Formula, Space group, Case, Functional, Remark, Result, measured
rhombohedral Li6AgZn, "R-3m, No. 166", "neutral Li_i, 32-atom cell", r²SCAN+SOC, -, density of electronic states g(E) within roughly 0.4 eV on either side of the Fermi level 0.371 states/eV per atom, -
rhombohedral ordered AlP0.75As0.25, "R3m, No. 160", "Te_P (site 2 of 3), 1 in 12", LDA, doubtful, net μ_spin per cell 0.000 μB; largest atomic spin magnetic moment 0.000 μB, -
Co3Cu, Pm-3m, -, MACE-MPA-0 (machine-learned potential), -, bulk modulus K 185 GPa, -
NiCu5, C2/m, "(110) surface, 9.8 Å film", r²SCAN, -, density of electronic states g(E) within roughly 0.2 eV on either side of the Fermi level 0.357 states/eV per atom, -
Ti2NbCN2, P-3m1, "(10-10) surface, 10.6 Å film", optB88-vdW, doubtful: it includes the strain energy of another functional's geometry, surface energy γ 2.89 J/m^2, -
orthorhombic Fe3NiSi2, "Amm2, No. 38", -, PBEsol, -, E_form -0.35 eV atom⁻¹, -
tetragonal YPt2Si2, "P4/nmm, No. 129", "(100) slab, 6.3 Å film", PBE, -, density of electronic states g(E) within roughly 0.2 eV on either side of the Fermi level 0.707 states/eV per atom, -
rock-salt NaF, Fm-3m, -, LDA, -, mean high-frequency relative permittivity 1.890; long-wavelength index of refraction (isotropic average) 1.375; optical birefringence (extraordinary minus ordinary) 0.000, "electronic permittivity = 1.7 (table mostly at 300 K), refractive index = 1.32"
trigonal CsRb3IrCuC4, "P3m1, No. 156", -, PBE, doubtful: it includes the strain energy of another functional's geometry, mixing energy relative to Rb4IrCuC4 and Cs4IrCuC4 in the P-3m1 structure 3.471 meV per atom, -
tetragonal BiVO4, "P4/nbm, No. 125", "(100) slab, 11.2 Å film", PBE, -, EA 5.50 eV, -
wulfenite (PbMoO4), I41/a, -, HSE06, -, calculated bandgap 3.62 eV, -
monoclinic PdTa2S3Se3, "Cm, No. 8", "freestanding sheet, 2 layers", PBE+D3(BJ), -, cleavage energy 0.55 J/m^2, -
trigonal GaBNSb, "P3m1, No. 156", "(11-20) slab, 5.2 Å film", PBEsol, -, density of electronic states g(E) within roughly 0.2 eV on either side of the Fermi level 0.155 states/eV per atom, -
fluorite CdF2, -, "(110) slab, 7.5 Å film", LDA, -, surface energy γ 0.74 J/m^2, -
monoclinic Cd2Hg3ZnSe3Te3, "Cm, No. 8", -, PBEsol, -, mixing energy relative to Cd5ZnSe3Te3 and Hg5ZnSe3Te3 in the Cm structure -1.547 meV per atom, -
2H-Ge, -, "(11-20) slab, 6.1 Å film, hydrogen-capped", PBEsol, -, EA 3.13 eV, -